Calculated properties

Q: What does r²SCAN give for orthorhombic PtLuSi (Pnma)?
A: The bulk modulus B is 152 GPa.